DFT results

Within GFN1-xTB (tight binding), ordered InP₀.₅As₀.₅ (space group R3m) (+3% biaxial strain in the (0001) plane) (remark: without LO-TO splitting) is found to have a maximum zone-center phonon frequency (no LO-TO splitting) of 332 cm⁻¹. Within DFT-PBEsol, Sc₃Pd₂Ru (space group P4/mmm) (remark: without LO-TO splitting) is found to have a maximum zone-center phonon frequency (no LO-TO splitting) of 303 cm⁻¹.